First-principles data

HfO2 (Pca21), C on O's site next to Zr on Hf's site, charge -1, spin 1/2, on the O site with 4 Hf at a mean 2.18 Å, about C1 symmetry, nucleus: O with 3 Hf at 2.14 to 2.22 Å and 1 Zr at 2.27 Å, 2.53 Å from the atom with the most spin | r2SCAN on HSE06 geometries (remark: this charge is never the stable one; the electron may be partly the host's own) | electric quadrupole interaction constant eQV_zz/h of O-17: 1.08 MHz | N↑ − N↓ in the atom's Voronoi cell: 0.059 electrons
monoclinic zirconia, complex of substitutional Ga on the Zr site and substitutional Ti on the Zr site, charge 0, spin 1/2, about C1 symmetry, nucleus: O with 1 Ti at 1.96 Å and 1 Zr at 2.15 Å, with the most spin | r2SCAN on HSE06 geometries (remark: a lower, rearranged state exists) | electric quadrupole interaction constant eQV_zz/h of O-17: -12.4 MHz | N↑ − N↓ in the atom's Voronoi cell: 0.760 electrons
α-Al2O3 (R-3c), C on Al's site next to Mg on Al's site, charge +2, spin 1, about C1 symmetry, nucleus: O with 4 Al at 1.86 to 2.03 Å, 2.5 Å from the atom with the most spin | r2SCAN on HSE06 geometries (remark: the sign means little, as η is near 1) | electric quadrupole interaction constant eQV_zz/h of O-17: 0.78 MHz